Calculated properties

| compound | symmetry | theory | result |
|---|---|---|---|
| KEuCr2O8 (potassium europium chromium oxide) | C2/m | r2SCAN meta-GGA | nearest neighbours (Cr–O) 1.59 Å; nearest neighbours (Eu–O) 2.30 Å; nearest neighbours (K–O) 2.80 Å |
| Na3InS3 (sodium indium sulfide) | C2/c | r²SCAN+rVV10 | nearest neighbours (In–S) 2.43 Å; nearest neighbours (Na–S) 2.71 Å |
| Fr2NaEuCl6 (francium sodium europium chloride) | Fm-3m | r²SCAN+rVV10 | nearest neighbours (Eu–Cl) 2.67 Å; nearest neighbours (Na–Cl) 2.72 Å; nearest neighbours (Fr–Cl) 3.81 Å |
| Pd2PtAs (palladium platinum arsenide) | Cmcm | r2SCAN meta-GGA | nearest neighbours (Pt–As) 2.51 Å; nearest neighbours (Pd–As) 2.56 Å |